Crystal	Symmetry	System	Method	Volume [Å³ per atom]
Y2CdSe4	P3m1	P3m1 order with 25% unlike pairs	MACE-MPA-0+D3(BJ) (machine-learned potential)	33.0